α-cristobalite SiO₂(101) with single silanols (one OH per surface Si) at 4.9 per nm², reaction O-Co(C5H5)* + NH3 → O-Co(NH2)* + CpH (co-reactant's ligand exchange; following O-H* + CoCp2 → O-Co(C5H5)* + CpH; the grafted Co is bonded to one O and one OH of the surface), lateral cell area of 1.63 nm² | transition-state theory on rev-vdW-DF2//r2SCAN+rVV10 (remark: r2SCAN+rVV10 missed its lab check on barriers; a spin crossing wasn't calculated; its electronic state is in doubt; the products lie above the transition state; the reference surface isn't in its lowest form) | log10 of the number of barrier crossings per second per free site from the gas at 1 Torr, 400 °C: -1.9